ωB97X-D3(BJ) gives the reactant complex of the gas-phase ligand exchange Zr(N(CH3)2)4 + Al(CH3)3 → Zr(N(CH3)2)3(CH3) + Al(N(CH3)2)(CH3)2 (calculated as a singlet) a Zr-N distance (bond that the reaction breaks) of 2.30 Å, a Zr-N Mayer bond order (bond that the reaction breaks) of 0.46, a Al-C distance (bond that the reaction breaks) of 2.01 Å, a Al-C Mayer bond order (bond that the reaction breaks) of 0.96, a Zr-C distance (bond that the reaction forms) of 2.87 Å and a Zr-C Mayer bond order (bond that the reaction forms) of 0.20.
ωB97X-D3(BJ) gives the RC for the gas-phase protolysis Zr(N(CH₃)₂)4 + N₂H₄ → Zr(N(CH₃)₂)3(NH₂NH) + HN(CH₃)₂ (calculated as a singlet) a Zr-N distance (bond that the reaction breaks) of 2.08 Å, a Zr-N Mayer bond order (bond that the reaction breaks) of 0.82, a H-N distance (bond that the reaction breaks) of 1.02 Å, a H-N Mayer bond order (bond that the reaction breaks) of 0.98, a Zr-N distance (bond that the reaction forms) of 2.55 Å and a Zr-N Mayer bond order (bond that the reaction forms) of 0.32.